Calculated properties

[the bands' velocities (r²SCAN, with PBEsol's spin-orbit correction)] Pt3Cu4Ag (Pmmm), spin-orbit: if heavy: r2SCAN plasma energy including any spin-orbit correction = 5.18 eV
[the bands' velocities (r²SCAN, with PBEsol's spin-orbit correction)] GaNbOs2 (Fm-3m): r2SCAN plasma energy including any spin-orbit correction = 1.72 eV